Computed values

At the r2SCAN with spin–orbit coupling + Boltzmann transport with a constant mean free path level, LaGaBi2 in P6/mmm (r2SCAN structure) (remark: the same calculation in r2SCAN missed its lab check; without dispersion, so weakly bound layers or chains may lie too far apart; a component's sign depends on the scattering that is assumed; so anisotropic that a polycrystal's value can lie far from the mean) shows an ordinary low-field Hall coefficient R$_{H}$ for B ∥ a at 295 K (negative for electrons) of -9.99 ×10⁻¹⁰ m³/C, an initial slope dρ_H/dB of the ordinary Hall resistivity at 295 K for B ∥ c (negative if electron-like) of 26.6 ×10⁻¹⁰ m³/C and an ordinary ⟨R$_{H}$⟩ (295 K, B → 0, orientation average) of 2.20 ×10⁻¹⁰ m³/C.